Computed values

bare Ru(0001), reaction SiH3(NiPr2) → SiH2(NiPr2)* + H* (SiH3(NiPr2) = (diisopropylamino)silane) at a full inhibitor layer of butanethiol (bound by BuSH → C4H9S* + ½ H2; 5.7 per nm²), 1.57 nm² cell, gas at 10 Pa | transition-state theory on rev-vdW-DF2//r2SCAN+rVV10 (remark: not checked against measurements; from a constrained structure, not a true saddle; the final products' energy is unknown; with estimated vibrations) | log10 of the net turnover frequency in s⁻¹ at 150 °C, neglecting competing reactions: -59.7 | log10 of the net turnover frequency in s⁻¹ at 250 °C, neglecting competing reactions: -48.5 | log10 of the net turnover frequency in s⁻¹ at 350 °C, neglecting competing reactions: -40.8